DFT results

Compound & Case & Functional & Remark & Result \\
\hline
corundum (aluminium oxide) & nitrogen-carbon pair (N_{O}–C_{O}), charge +3, C1 symmetry, local vibrational mode: the 2nd highest of 2, shared by the defect's C and N & HSE06 at r2SCAN's lattice & its lab check passed, but had no case like this; may lie within the host's longitudinal optical band & harmonic wavenumber 961 cm-1 \\
B3 aluminium arsenide & oxygen in an interstitial position, charge -2, no free-carrier scattering, 1e20 defects/cm³ & PBEsol (partly with r2SCAN force constants) + T-matrix and Boltzmann transport & the same calculation in r2SCAN missed its lab check on dopants that give free carriers; the defect's scattering is probably a little low & lattice thermal conductivity at 200 K 39.6 W/(m K); lattice thermal conductivity at 400 K 23.2 W/(m K); lattice thermal conductivity at 600 K 16.7 W/(m K) \\
interstitial H in amorphous InGaZnO4 of low density (5.24 g/cm³) & mean over samples & HISS + transition-state theory with r2SCAN prefactors & a learned potential made the glass; the activation energy is too high, to judge by measurements & log10 of the defect's diffusivity in cm²/s (at 100 °C, Fermi level at the conduction band minimum, with trapping at charge -1) -21.7; log10 of the defect's diffusivity in cm²/s (at 200 °C, Fermi level at the conduction band minimum, with trapping at charge -1) -17.4; log10 of the defect's diffusivity in cm²/s (at 300 °C, Fermi level at the conduction band minimum, with trapping at charge -1) -14.7; log10 of the defect's diffusivity in cm²/s (at 400 °C, Fermi level at the conduction band minimum, with trapping at charge -1) -12.7 \\
the reaction C2H5* → CH3CH* + H* on Si-terminated C49-TiSi2(021) (axes a < c < b) & - & rev-vdW-DF2 & this method missed its lab check & activation barrier from the adsorbed reactant 0.94 eV \\
β-Si3N4(0001) slab capped with 6.0 NH2/nm² and 6.0 NH/nm² & etch step (*N)2(*NH)Hf(NH2) + HF(g) + H2O(g) → (*N)2(*NH)HfF + H2O(g) + NH3(g) (HF replacing NH2, with H2O as the proton's relay; Hf in place of the reacting Si atom; the site also has a dative bond to *NH), 1.50 nm² cell & HSE06-D3(BJ)//r2SCAN+rVV10 & r2SCAN+rVV10 missed its lab check on barriers; a barrierless path may exist; a higher saddle may lie on the way; the saddle covers only a later part of the step; the saddle may be that of another motion & activation barrier (from the start of the path) 0.34 eV; transition-state energy (relative to the separated reactants) -2.00 eV; overall barrier (largest rise from any state to a later one, desorption included) 1.04 eV \\
bare RuAl (110) substrate & B atom (in BCl2; bonded to 2 Cl, and to 2 Ru of the surface) of reacted BCl3 (split into BCl2 (on Ru) and Cl (on Al and Ru)), coverage 1.00 per nm² & r2SCAN on r2SCAN+rVV10 geometries & other products may be lower & Bader charge of B (ground state) 0.84 e; Bader charge of B (with the core hole, counting its charge) -0.25 e; adsorbate's gain of Bader electrons with the core hole (which overstates the charge transfer) 1.30 \\
A15 Mo3Ir & r2SCAN structure & PBEsol + Boltzmann transport with a constant mean free path & not checked against measurements; the lattice has imaginary phonons at 295 K in one or more functionals & transverse orbital magnetoresistance Δρ/ρ (averaged over three axes, with field times mean free path at 100 T nm) 3.9 %; transverse orbital magnetoresistance Δρ/ρ (averaged over three axes, with field times mean free path at 1000 T nm) 76 %; longitudinal orbital magnetoresistance Δρ/ρ (averaged over three axes, with field times mean free path at 100 T nm) 1.9 %; longitudinal orbital magnetoresistance Δρ/ρ (averaged over three axes, with field times mean free path at 1000 T nm) 20 % \\
gaseous Y(NH2)2 & name: diamidoyttrium & B2GP-PLYP-D3(BJ)//ωB97X-D3(BJ) & not checked against measurements & vertical ionization energy 5.57 eV; adiabatic ionization energy 5.51 eV; vertical electron affinity 0.68 eV; adiabatic electron affinity 0.75 eV; anion vertical detachment energy 0.73 eV \\
gas-phase dissociation Rh(C5Me5)(CO) → Rh(CO) + C5Me5 & - & PBE0-D3(BJ)//ωB97X-D3(BJ) & not checked against measurements; a ground state's spin is unsure & bond dissociation energy at 0 K 2.83 eV \\
initially bare Ge(100), with buckled dimers (p(2×2)), after adsorbing 1.6 HF per nm² & reaction HF(g) → HF(surface, split or whole), 1.28 nm² cell & r2SCAN+rVV10 & this method missed its lab check on metals & mean reaction energy (from zero up to this coverage) -1.67 eV; mean reaction energy (from 0.8 per nm² up to this coverage) -1.69 eV \\
gaseous GaMe2(NC4H8) & name: dimethyl(pyrrolidino)gallium & ωB97M-V//ωB97X-D3(BJ) & not checked against measurements; the ion is at best metastable & adiabatic electron affinity -0.20 eV; anion vertical detachment energy 0.64 eV \\
P21/c monoclinic phase of HfO2 with Gd dopants on 3.12% of cation sites and Ta co-dopants on 3.12% & stress-free, one quasi-random Hf30GdTaO64 cell & r2SCAN+rVV10 & not checked against measurements & energy relative to the polar Pca21 phase -39.3 meV per formula unit \\
amorphous In-Ga-Zn oxide (In:Ga:Zn = 5:1:6) & O atom (bonded to 2 In, 1 Ga and 1 Zn at 1.90 to 2.46 Å), defect-free, quenched sample 4 & HSE06 on r2SCAN geometries & such values missed their lab check; a learned potential made the glass & quadrupole coupling C_Q of ¹⁷O -2.75 MHz \\
tetragonal polymorph of ZrO2 (P42/nmc) with 6.25% of its cation sites taken by Lu and 6.25% by Ta & stress-free, one quasi-random Zr28Lu2Ta2O64 cell & r2SCAN+rVV10 & - & density 6.615 g/cm³; effective polar phonon frequency 201 cm-1 \\
bilayer of α-In2Se3 (fourfold side down) on α-In2Se3 (fourfold side up) in AcBbA AbBcA stacking & under a vertical pressure of 1 GPa, sites lettered from the bottom, anions in capitals & r2SCAN+rVV10 & not checked against measurements; a layer's own planes slip at some shifts, so it may keep its form only by symmetry & energy (enthalpy) relative to AcBbA BcCaB stacking 157.05 meV per unit cell; interlayer spacing between the facing atomic planes 3.689 Å \\
dried amorphous SiO2, with strained, exposed Si and 1.4 free OH per nm² & AsH3 adsorbed, 1.45 nm² cell & transition-state theory on optB88-vdW//r2SCAN+rVV10 & not checked against measurements; one patch of a glass that a learned potential made; the slab has a lower form & Arrhenius activation energy of molecular desorption (250 °C) 0.29 eV; log10 of the rate constant of molecular desorption in s⁻¹ (150 °C) 11.7; log10 of the rate constant of molecular desorption in s⁻¹ (250 °C) 12.3; log10 of the rate constant of molecular desorption in s⁻¹ (350 °C) 12.8; log10 of the rate constant of molecular desorption in s⁻¹ (450 °C) 13.1 \\